Mg2NiAl (P63/mmc, hexagonal), +1.5% [1-100] uniaxial strain / DFT-PBEsol / cell volume per atom 17 Å^3/atom
KScO2 (P63/mmc, hexagonal), at 10 gigapascals / DFT-r2SCAN / cell volume per atom 13 Å^3/atom